- alpha-quartz germanium dioxide (space group P3121, no. 152), vacancy-assisted diffusion of substitutional carbon on oxygen sites, path: the lowest for long-range travel along one line, charge -2: DFT-HSE06 (remark: a rival form or path lies close; not checked against measurements) migration volume (positive if pressure raises the barrier) 9.2 Å3, dE_m/dε for in-plane biaxial strain, (001) plane (ε > 0 in tension) -67 meV/%, lower limit over orientations of the slope of hopping barrier versus tensile strain, uniaxial loading along [100] -109 meV/%, highest change in migration barrier per unit tensile strain over all orientations, uniaxial stress along [100] 39 meV/%
- Si2N2O (space group Cmc21), Be migration by the interstitial mechanism, path: the lowest for long-range travel along one line, charge +2: DFT-PBEsol (remark: a rival form or path lies close; not checked against measurements) migration volume (positive if pressure raises the barrier) -21.2 Å3, dE_m/dε for in-plane biaxial strain, (001) plane (ε > 0 in tension) 266 meV/%, strain derivative of the migration barrier for uniaxial stress along [100] (tensile strain positive) 0 meV/%